Simulation summary

| Formula | Space group | Case | Theory | Remark | Result |
|---|---|---|---|---|---|
| Ti2Pt2GePb | R3m | - | PBEsol | - | mean atomic volume 18.8 Å^3/atom |
| tetragonal Au1 Ga2 Ti1 | No. 123 | - | HISS | - | mean atomic volume 15.7 Å^3/atom |
| orthorhombic ordered PtSe0.5S0.5 | No. 69 | - | PBEsol | - | formation energy from the elements -0.34 eV per atom |
| cubic In4 Ni3 Pd1 | No. 229 | - | r2SCAN-L | - | calculated band gap E_g 0.00 eV |
| Na2CuNbS4 | I-42m | - | TASK | doubtful | CBM effective mass 0.86 m₀ |
| monoclinic ordered Ba0.25Sr0.5Ca0.25Se0.5S0.5 | No. 10 | - | PBEsol | - | formation energy from the elements -2.07 eV per atom |
| tetragonal Cu2 P1 Sr1 | No. 119 | - | PBEsol | - | Θ_D (elastic) 304.0 K |
| InAlPAs | R3m | +3% biaxial strain in the (0001) plane, other dimensions held | HSE06 | - | calculated band gap E_g 1.60 eV |